When the hydrolysis of the Si–Br bond in Si(SiH3)3–Br (a cluster model of halogen-etched silicon) in aqueous solution (6 further explicit waters, in pure water, associative path) is calculated with ωB97M-V/C-PCM//B3LYP-D4 (remark: this method missed its lab check), the Gibbs free energy of association of the separated reactants into the reactant complex at 25 °C is 27.8 kJ/mol, the ΔG of the adduct intermediate with respect to the separate reactants at 25 °C is 7.0 kJ/mol, the ΔG(TS2, Si–Br cleavage + H transfer) vs. separated reactants at 25 °C is 5.6 kJ/mol and the G(product complex) − G(separated reactants) at 25 °C is -7.7 kJ/mol.
When a free-standing θ-Al2O3(001) slab (C2/m) with 6 cation layers (indexed on a 11.8 × 2.9 × 5.6 Å cell, 2×1 cell, with 2 H2O taken up on each face per 34 Å² cell) is calculated with one-shot HSE06 on r2SCAN+rVV10 orbitals and geometries (remark: the same calculation in r2SCAN+rVV10 missed its lab check), the average adsorption energy E_ads per H2O molecule, referenced to the clean slab (negative if favourable) is -2.231 eV.
When atomic I adsorbed on Co/Si-terminated CoSi(100) precovered with 20.5 Co per nm² (1.17 nm² cell) is calculated with rev-vdW-DF2, the net charge of the adsorbed species by Bader analysis is -0.23 e, the adsorbate-induced work function change is -0.21 eV and the highest unscaled harmonic adsorbate frequency ω_max is 102 cm-1.
We ran r2SCAN-D4//ωB97X-D3(BJ) on the gas-phase ion-pair formation e⁻ + Fe(CO)4(PF3) → Fe(CO)3(PF3)⁻ + CO⁺ + e⁻ (remark: not checked against measurements; the double hybrid and the other functionals disagree) and found that its thermodynamic energy threshold E_thr at 0 K is 13.02 eV.
When an O atom (bonded to 3 Ga; 3.74 Å from the defect) at an O vacancy with two H 2.7 and 4.2 Å away (charge +2; as one H on metal and a hydroxyl; the missing O was bonded to 3 Ga; the metals nearest to the vacant site are Ga at 2.0 Å, Ga at 2.1 Å, Ga at 2.4 Å, Ga at 2.8 Å and Ga at 3.4 Å) in amorphous Ga-Zn oxide (Ga:Zn = 5:1) is calculated with r2SCAN (remark: not checked against measurements; a learned potential made the glass; without the cell's charged background, about 0.2 eV higher per unit of positive charge; with the core hole its sign may differ), the initial-state ΔBE(O 1s) vs. the O mean in the defect-free film is 1.25 eV and the O 1s BE shift (initial state only, same atom, defective minus pristine) is 0.37 eV.
When a C atom (in CH3; bonded to 3 H, and to 3 Mo of the surface) of reacted ZnMe2 (split into CH3Zn (on Mo) and CH3 (on Mo)) on bare Mo(110) surface (coverage 0.89 per nm²) is calculated with r2SCAN on r2SCAN+rVV10 geometries (remark: other products may be lower), the ground-state Bader charge of C is -0.54 e, the atoms-in-molecules (AIM) charge on C with the core vacancy present and its charge counted is -1.29 e and the Bader electrons gained by the adsorbate upon core-hole creation (overestimates the charge transfer) is 0.61.
When layered hexagonal (held flat) Al0.67Sc0.33N with Zn on 2.08% of the cation sites and Ti on 2.08% of the cation sites (stress-free, one quasi-random Al30Sc16TiZnN48 cell) is calculated with r2SCAN+rVV10 (remark: not checked against measurements), the a lattice parameter is 3.435 Å and the c lattice parameter is 4.292 Å.
When an O atom (neighbours Ga at 1.82 Å (which has 4 O), Ga at 1.95 Å (5 O), Zn at 1.98 Å (4 O)) in a-Ga-Zn-O (cation ratio Ga:Zn = 2:1) (defect-free, quenched sample 4, 1 eV broadening, energy scale calibrated to ZnO's measured peak) is calculated with r2SCAN with a full core hole (remark: not checked against measurements; a learned potential made the glass), the oxygen K-edge photoabsorption cross section at peak 1 of 2 is 1.04 Mb and the oxygen K-edge photoabsorption cross section at peak 2 of 2 is 0.80 Mb.